Computed values

H* on Mo(321) at an acac* precoverage of 1.8 nm⁻², 1.67 nm² cell, acac: acetylacetonate
functional: optB88-vdW//rev-vdW-DF2
remark: the same calculation in rev-vdW-DF2 missed its lab check on clean surfaces; the layer has a lower arrangement that the search missed
formation energy (against H2(g)): -0.74 eV